Calculated properties

ordered SnCdSe₀.₅Te₁.₅ (#139) / PBEsol / enthalpy of formation -0.3 eV atom⁻¹
palladium carbide (Pd₃C) (#167) / PBEsol / enthalpy of formation 0.1 eV atom⁻¹
ordered Si₀.₅Sn₀.₅ (#91), +3.6% shear strain between [100] and [001] / HSE06 / calculated smallest direct gap 0.320 eV / ΔE vs. the undeformed cell 5.736 meV/atom / shearing stress (τ) 1.915 GPa
intermetallic TaVIr₆ (#187) / OFR2 / density of states within about 0.2 eV of the Fermi energy 0.370 states/eV per atom
thallium bismuth oxide (Tl₂BiO₅) (#15) / MACE-MPA-0 (machine-learned potential) / lowest optical phonon frequency at Γ (imaginary shown as negative) 43.36 cm⁻¹
nickel zinc arsenide (NiZnAs) (#216) / PBEsol+DMFT / largest long-lived d-shell local moment in the paramagnetic state 0.049 μB / maximum equal-time d-shell moment 0.945 μB / effective mass enhancement 1.168
cobalt platinum nickel silicide (CoPtNiSi₆) (#156) / LDA (remark: doubtful: it includes the strain energy of another functional's geometry) / enthalpy of formation -0.5 eV atom⁻¹
LuSbO₄ (#88) / HSE06 / density ρ 8.230 g/cc / nearest-neighbor distance averaged over all atoms 1.955 Å / a 5.151 Å / unit-cell edge length c 10.97 Å / mean distance d_avg of the 4 nearest atoms from the Sb site 1.890 Å
potassium platinum fluoride (KPtF₃) (#221) / r²SCAN / density of states within about 0.2 eV of the Fermi energy 0.261 states/eV per atom
intermetallic CrCo₂ (#63), +2% biaxial strain in the (001) plane / r²SCAN / density of states within about 0.2 eV of the Fermi energy 1.083 states/eV per atom / ΔE vs. the undeformed cell 14.39 meV/atom / average in-plane normal stress (+ tensile, − compressive) 10.70 GPa
PrScSb (I4/mmm) / PET-OMat-S (machine-learned potential) (remark: without LO-TO splitting) / highest Γ-point phonon frequency 209 cm⁻¹
calcium manganese bismuth oxide (Ca₂MnBiO₆) (#12) / HSE06 / maximum spin magnetic moment on a single atom 3.167 μB